Computed values

compound & space group & system & method & remark & isotropic ¹⁷O HFCC [MHz] & b(¹⁷O) in A∥ = a + 2b [MHz] \\
\hline
α-quartz SiO$_2$ & P3$_2$21 & B$_{Si}$-V$_{O}$ complex, charge 0, spin 1/2, about C1 symmetry, nucleus: O with 2 Si at 1.61 to 1.63 Å, 1.63 Å from the atom with the most spin & r2SCAN on HSE06 geometries & in a test radical the isotropic part was over 25% off the all-electron value & -54.2 & -13.0 \\
monoclinic HfO$_2$ & - & Sn$_{Hf}$, charge +1, spin 1/2, about C1 symmetry, nucleus: O with 3 Hf at 2.03 to 2.16 Å, 2.82 Å from the atom with the most spin & r2SCAN on HSE06 geometries & in a test radical the isotropic part was over 25% off the all-electron value & -10.0 & -11.3 \\